According to DD-PBE0 on HSE06 geometries, vanadium replacing gallium in zinc-blende gallium(III) arsenide (F-43m, cubic) (charge -1, spin 3/2, about C3v symmetry, nucleus: As with 3 Ga at 2.42 to 2.44 Å and 1 V at 2.51 Å, 2.51 Å from the atom with the most spin, mean of 3 alike) (remark: the isotropic part lacks core polarization) has a ⁷⁵As isotropic hyperfine coupling constant a_iso of -41.7 MHz and a b(⁷⁵As) (anisotropic hf term, A∥ = a + 2b) of -3.40 MHz.